DFT results

## C3Ti2V in Immm
GGA-PBEsol results
frequency of the lowest Γ-point optical mode (negative values denote imaginary frequencies): 240.3 cm^-1
electron-phonon coupling strength λ: 0.494
electronic MFP λ_e (T = 300 K): 5.369 nm

## Na2ZrBr6 in Fm-3m
PET-OMat-S (machine-learned potential) results
frequency of the lowest Γ-point optical mode (negative values denote imaginary frequencies): -77.10 cm^-1

## L12 CoNi3
GGA-PBEsol results
frequency of the lowest Γ-point optical mode (negative values denote imaginary frequencies): 212.3 cm^-1

## I6Pb2V in C2/m
rVV10 results
frequency of the lowest Γ-point optical mode (negative values denote imaginary frequencies): 12.27 cm^-1